Calculated properties

[optB88-vdW] MoAl12 (Im-3) (remark: doubtful): average DOS within approximately ±0.4 eV of the Fermi level = 0.314 states/eV per atom
[DFT-PBEsol] orthorhombic Sn2Cd2PbSeTe4 (Cmmm) (remark: doubtful: the cell and its end members may not have kept one structure): enthalpy of mixing ΔH_mix from the I4/mmm end members Sn2Pb3SeTe4 and Sn2Cd3SeTe4 = 12.00 meV per atom
[r2SCAN+D3(BJ)] orthorhombic Ta2NbWS8 (Pmm2), neutral W_{Ta} center (site 1 of 2), 24-atom supercell: mean radial shift ⟨Δr⟩ of the defect's first neighbours (negative if inward) = -0.031 Å, maximum host-atom displacement = 0.047 Å
[DFT-r2SCAN] Ru2Rh2NiAl5 (P4mm), (110) surface, 4.2 Å film: average DOS within approximately ±0.2 eV of the Fermi level = 0.726 states/eV per atom
[PBEsol+DMFT] tetragonal WRu2 (001) (I4_1/amd), 5.9 Å slab: maximum PM-phase persistent d-shell moment = 0.172 Bohr magnetons, maximum instantaneous local moment of a d shell = 1.569 Bohr magnetons, quasi-particle mass in units of the bare band mass = 1.156
[optB88-vdW] Sc5O2 (C2/c): average DOS within approximately ±0.4 eV of the Fermi level = 1.094 states/eV per atom
[DFT-PBEsol] Sr2HfTiO6 (C2/m), neutral F interstitial, 30-atom cell, from the pure elements: defect formation energy = -0.2 eV
[DFT-HSE06] Ag (Fm-3m), (311) surface, 4.9 Å film (remark: doubtful: differences from other cells or methods may come from unequal k-meshes, smearings or other settings): average DOS within approximately ±0.2 eV of the Fermi level = 0.225 states/eV per atom
[r2SCAN+SOC] tetragonal HfCo2B2 (I4/mmm), Rh_{Co} center, x_Rh = 10%: average DOS within approximately ±0.4 eV of the Fermi level = 0.389 states/eV per atom
[optB88-vdW] Ti2PS2 (R-3m), sheet, 3 layers: average DOS within approximately ±0.2 eV of the Fermi level = 0.493 states/eV per atom
[vdW-DF2] AgCoCl3, nanosheet: maximum site-projected spin moment = 2.423 Bohr magnetons
[MACE-MPA-0 (machine-learned potential)] orthorhombic TaV2Ge6 (C222): bulk modulus B = 170 GPa
[PET-MAD-S 1.6+D3(BJ) (machine-learned potential)] rhombohedral MgCdSTe (11-20) (R3m), 4.3 Å slab: γ_surf = 0.4 J/m2
[DFT-PBEsol] tetragonal NbMo4 (I4/m), Ta_{Nb} center, substitution level 1/5: substitution energy = -0.1 eV
[DFT-HSE06] ZrTeS4, nanosheet: E_vac − E_CBM = 4.7 eV
[DFT-PBEsol] tetragonal TiCuSn4 (P4/mcc) (remark: without LO-TO splitting): top zone-centre optical mode = 280 cm^-1